crystal & case & method & remark & thermodynamic transition level ε(+2/+1) relative to the valence band maximum of amorphous ZrO2 [eV] \\
\hline
an O vacancy near the interface of amorphous ZrO2 on amorphous Al2O3 & 3.2 Å into the amorphous ZrO2 from interface 1, at a site bonded to 3 Zr & r2SCAN & one site in one model; a metastable level in HSE06; the glass itself may hold the carrier; a lower structure may be missing; the same calculation in HSE06 missed its lab check & 3.66 \\